DFT results

| crystal | case | theory | remark | result |
|---|---|---|---|---|
| low-density amorphous structure of InGaZnO₄ at 5.53 grams per cubic centimetre | O atom (bonded to 3 In and 1 Ga; to 3 In without the defect; 3.04 Å from the defect) at an O vacancy with one H 4.3 Å away (charge +1; as H on metal; the missing O was bonded to 3 Ga and 1 Zn; the metals nearest to the vacant site are Ga at 2.1 Å, Zn at 2.2 Å, Ga at 2.4 Å, Ga at 2.5 Å and Ga at 3.1 Å) | r2SCAN | such values missed their lab check; a learned potential made the glass; the structure isn't a minimum in HSE06 | ¹⁷O quadrupole coupling C_Q (eQV_zz/h) 2.26 MHz; quadrupolar asymmetry parameter η_Q 0.64 |
| In-Ga-Zn oxide (amorphous, 1:2:1 metal atomic ratio) | O atom (bonded to 1 In, 2 Ga and 1 Zn; 2.67 Å from the defect) at an O vacancy holding one H (charge -1; as H on metal; the missing O was bonded to 1 In and 2 Ga; nearest metals Ga at 1.7 Å, Ga at 2.1 Å, Ga at 2.5 Å, In at 3.2 Å and In at 3.4 Å) | r2SCAN | such values missed their lab check; a learned potential made the glass; metals trap two of the electrons, and in HSE06 such forms are almost never as stable as charge +1; includes a lasting rearrangement of the glass | ¹⁷O quadrupole coupling C_Q (eQV_zz/h) 1.75 MHz; quadrupolar asymmetry parameter η_Q 0.80 |
| amorphous Ga-Zn-O with Ga:Zn = 1:1 | O atom (bonded to 2 Ga and 1 Zn at 1.81 to 1.95 Å), quenched structure 5, no defects | HSE06 on r²SCAN geometries | such values missed their lab check; a learned potential made the glass | ¹⁷O quadrupole coupling C_Q (eQV_zz/h) 4.85 MHz |
| In-Ga-Zn oxide (amorphous, 3:2:1 metal atomic ratio) | O atom (bonded to 2 In and 1 Ga at 1.85 to 2.10 Å), quenched structure 4, no defects | HSE06 on r²SCAN geometries | such values missed their lab check; a learned potential made the glass | ¹⁷O quadrupole coupling C_Q (eQV_zz/h) 6.13 MHz |
| amorphous In-Zn-O with In:Zn = 1:3 | O atom (bonded to 1 In and 3 Zn; 3.96 Å from the defect) at interstitial H (charge -1; as a hydroxyl; nearest metals Zn at 2.3 Å, Zn at 2.4 Å, Zn at 2.5 Å, Zn at 2.5 Å and Zn at 2.5 Å) | HSE06 on r²SCAN geometries | such values missed their lab check; a learned potential made the glass; it may ionize in a larger cell; metals trap two of the electrons, and in HSE06 such forms are almost never as stable as charge +1 | ¹⁷O quadrupole coupling C_Q (eQV_zz/h) -2.56 MHz |
| amorphous In-Ga-O with In:Ga = 1:5 | O atom (neighbours Ga at 1.83 Å (which has 4 O), Ga at 1.97 Å (5 O), In at 2.07 Å (4 O); 2.43 Å from the defect) at an O vacancy holding one H (charge +1; as H on metal; the missing O was bonded to 1 In and 2 Ga; nearest metals Ga at 1.7 Å, In at 2.2 Å, Ga at 2.8 Å, Ga at 3.0 Å and Ga at 3.3 Å) | HSE06 on r²SCAN geometries | such values missed their lab check; a learned potential made the glass; includes a lasting rearrangement of the glass | ¹⁷O quadrupole coupling C_Q (eQV_zz/h) 5.87 MHz; quadrupolar asymmetry parameter η_Q 0.60 |
| amorphous In-Ga oxide (In:Ga = 1:1) | O atom (bonded to 2 In and 1 Ga; 2.89 Å from the defect) at an O vacancy with one H 2.1 Å away (charge -1; as H on metal; the missing O was bonded to 3 Ga; the metals nearest to the vacant site are Ga at 1.7 Å, In at 1.7 Å, Ga at 2.7 Å, Ga at 3.3 Å and Ga at 3.4 Å) | LAK on r²SCAN geometries | such values missed their lab check; a learned potential made the glass; metals trap two of the electrons, and in HSE06 such forms are almost never as stable as charge +1; includes a lasting rearrangement of the glass | ¹⁷O quadrupole coupling C_Q (eQV_zz/h) 5.09 MHz |
| amorphous Ga-Zn-O with Ga:Zn = 5:1 | O atom (bonded to 3 Ga and 1 Zn at 1.88 to 2.20 Å), quenched structure 4, no defects | r2SCAN | such values missed their lab check; a learned potential made the glass | ¹⁷O quadrupole coupling C_Q (eQV_zz/h) 4.26 MHz; quadrupolar asymmetry parameter η_Q 0.30 |
| In-Ga-Zn oxide (amorphous, 2:1:2 metal atomic ratio) | O atom (bonded to 2 In and 1 Ga; 3.11 Å from the defect) at an O vacancy holding one H (charge +1; as H on metal; the missing O was bonded to 1 In, 1 Ga and 1 Zn; nearest metals Ga at 1.7 Å, In at 2.3 Å, Zn at 2.4 Å, In at 3.3 Å and Zn at 3.3 Å) | HSE06 on r²SCAN geometries | such values missed their lab check; a learned potential made the glass | ¹⁷O quadrupole coupling C_Q (eQV_zz/h) 5.19 MHz |
| In-Ga-Zn oxide (amorphous, 2:1:1 metal atomic ratio) | O atom (bonded to 4 In; 2.86 Å from the defect) at an O vacancy holding two H (charge 0; as two H on metals; the missing O was bonded to 1 In, 2 Ga and 1 Zn; nearest metals Ga at 1.7 Å, Zn at 1.8 Å, In at 2.2 Å, Ga at 3.1 Å and In at 3.7 Å) | HSE06 on r²SCAN geometries | such values missed their lab check; a learned potential made the glass | ¹⁷O quadrupole coupling C_Q (eQV_zz/h) -3.44 MHz |
| amorphous In-Ga-Zn oxide (In:Ga:Zn = 5:1:6) | O atom (neighbours Zn at 2.01 Å (which has 4 O), Zn at 2.03 Å (5 O), Zn at 2.04 Å (3 O), Zn at 2.05 Å (5 O); 3.37 Å from the defect) at an O vacancy with one H 2.4 Å away (charge -1; as H on metal; the missing O was bonded to 1 In and 2 Zn; the metals nearest to the vacant site are Zn at 1.5 Å, Zn at 1.6 Å, In at 2.4 Å, Zn at 2.8 Å and Zn at 2.9 Å) | LAK on r²SCAN geometries | such values missed their lab check; a learned potential made the glass; it may ionize in a larger cell; metals trap two of the electrons, and in HSE06 such forms are almost never as stable as charge +1 | ¹⁷O quadrupole coupling C_Q (eQV_zz/h) -1.67 MHz; quadrupolar asymmetry parameter η_Q 0.81 |
| amorphous In-Ga oxide (In:Ga = 1:2) | O atom (bonded to 1 In and 3 Ga; 3.56 Å from the defect) at an O vacancy holding one H (charge -1; as H on metal; the missing O was bonded to 3 In and 1 Ga; nearest metals Ga at 1.8 Å, In at 2.2 Å, In at 2.4 Å, In at 2.7 Å and Ga at 2.8 Å) | LAK on r²SCAN geometries | such values missed their lab check; a learned potential made the glass; metals trap two of the electrons, and in HSE06 such forms are almost never as stable as charge +1; includes a lasting rearrangement of the glass | ¹⁷O quadrupole coupling C_Q (eQV_zz/h) -3.00 MHz |